Simulation summary

Formula  Space group  Case  Theory  Remark  Result
Ru-Pt-Al compound Ru3PtAl4  R-3m  -  mBEEF  -  density of states within about 0.2 eV of the Fermi level 0.273 states/eV per atom
Ti4Co  I4/m  (100) surface, 14.0 Å film  HISS  -  calculated band gap 0.00 eV
ordered In0.25Ga0.75P0.25As0.75  P1  Se dopant on an As site (next to 2 Ga and 2 In), site fraction 1/12  SevenNet-l3i5 (machine-learned potential)  -  substitution energy -0.53 eV
Ba-Rh-Au-Zn compound Ba4Rh2AuZn  P-6m2  neutral Zn-on-Au antisite, 32-atom simulation cell  r²SCAN  -  mean outward shift of the defect site's first shell of neighbours -0.168 Å; largest shift of a host atom 0.168 Å
HfSHBr  R3m  freestanding sheet, 1 layer thick  HSE06+D3  -  height between the outermost atoms 3.487 Å; lattice constant a 3.502 Å
sodium hexafluorotitanate  P-31m  -  HSE06  -  formation energy -3.35 eV per atom
PtNiSi2  P21/m  -  LDA  -  formation energy -0.67 eV per atom
Ni3AgAl4  P4/mmm  -  LDA  -  density of states within about 0.2 eV of the Fermi level 0.327 states/eV per atom
AgSn5Sb4 (silver tin antimonide)  I4/mmm  -  HSE06  doubtful: it includes the strain energy of another functional's geometry  formation energy 0.10 eV per atom
HfVSe4 (hafnium vanadium selenide)  P21/m  -  r2SCAN+D3(BJ)  -  net magnetic moment 0.19 μB per atom
Ta-Ru compound TaRu3  P63/mmc  (0001) surface, t_film = 8.7 Å  vdW-DF-cx  -  work function 4.74 eV
ordered Ga0.5Al0.5BP2  Cm  -  GGA-PBEsol  -  formation energy -0.29 eV per atom
Al4GaB7P12  Cm  closely spaced impurity pair  B3PW91  doubtful: it includes the strain energy of another functional's geometry  interaction energy of the pair (negative for attraction) -0.476 eV
ZrTaC2  P3m1  neutral Zr vacancy (site 3 of 3), 36-atom cell, from the pure elements  r²SCAN  -  formation energy 7.65 eV
V2SeS3H2  Pm  -  LDA  doubtful: it includes the strain energy of another functional's geometry  formation energy -0.81 eV per atom
ordered In0.25Al0.25Ga0.5P0.75Sb0.25  Pm  -  HSE06  doubtful: it includes the strain energy of another functional's geometry  energy of mixing from InAl3P3Sb and InGa3P3Sb in the R3m structure 4.427 meV/atom
LaGa2Ge2 (lanthanum gallium germanide)  P-3m1  -  LDA  -  density of states within about 0.2 eV of the Fermi level 0.361 states/eV per atom
Ta2VC2 (tantalum vanadium carbide)  -  film with its surfaces parallel to the (11-20) planes, ≈9-Å-thick layer with the outermost Ta substituted by Hf, indices in the ordered crystal's lattice basis  r²SCAN  -  work function 3.02 eV
TaSi2C3  Cm  -  r²SCAN  -  lattice constant a 12.03 Å; lattice constant b 3.175 Å; lattice constant c 7.671 Å
Mn2GeS4  I41/amd  As dopant on a S site, site fraction 1/16  GGA-PBEsol  -  density of states within about 0.4 eV of the Fermi level 0.656 states/eV per atom; spin polarisation near the Fermi level -42.87 %; net spin moment of the cell 15.11 μB; largest spin moment on one atom 2.016 μB
CaBi2O4  Fdd2  (010) surface, 8.9 Å film  SOGGA  -  ionization potential 4.83 eV
ordered CdS0.2Se0.2Te0.6(11-20)  R3m  t_film = 8.9 Å  HSE06  -  calculated smallest direct gap 2.182 eV
YPd9In2  P4/mmm  neutral O interstitial, 24-atom cell  GGA-PBEsol  -  density of states within about 0.4 eV of the Fermi level 0.636 states/eV per atom
Zn2V3O8 (zinc vanadium oxide)  C2/m  -  HISS  -  calculated gap between filled and empty levels 2.934 eV; largest spin moment on one atom 0.869 μB